First-principles data

| compound | space group | system | method | displacement of the primary knock-on atom from its lattice site at 3.32 fs [Å] | displacement of the primary knock-on atom from its lattice site at 5.03 fs [Å] | displacement of the primary knock-on atom from its lattice site at 7.76 fs [Å] | displacement of the primary knock-on atom from its lattice site at 10.77 fs [Å] | displacement of the primary knock-on atom from its lattice site at 16.13 fs [Å] | displacement of the primary knock-on atom from its lattice site at 24.42 fs [Å] |
|---|---|---|---|---|---|---|---|---|---|
| cubic Si | Fd-3m | PKA on the Si sublattice, single 27.1 eV recoil along [-0.04 -0.73 1] in a 144-atom cell at 0 K, 4-fold Si coordination, launched 35° from the vector to a bonded neighbour, initial line of flight passing 0.6 Å from the Si atom 3.8 Å ahead | r2SCAN molecular dynamics | 0.45 | 0.67 | 1.00 | 1.33 | 1.86 | 2.57 |